{"compound": "hydroxylated α-cristobalite SiO2(101) with 4.9 single silanols per nm²", "system": "reaction O-Sb(OEt)2* + H → O-Sb(OEt)(OCHMe)* + H2 (hydrogen abstraction by a radical; following O-H* + Sb(OEt)3 → O-Sb(OEt)2* + EtOH; the grafted Sb is bonded to one O of the surface), 1.63 nm² cell", "method": "transition-state theory on ωB97M-V//r2SCAN+rVV10", "remark": "not checked against measurements", "log10 of the reaction rate per free site in s⁻¹ from the gas at 1 Torr and 100 °C": 2.9, "log10 of the reaction rate per free site in s⁻¹ from the gas at 1 Torr and 200 °C": 3.4, "log10 of the reaction rate per free site in s⁻¹ from the gas at 1 Torr and 300 °C": 3.8, "log10 of the reaction rate per free site in s⁻¹ from the gas at 1 Torr and 400 °C": 4.1}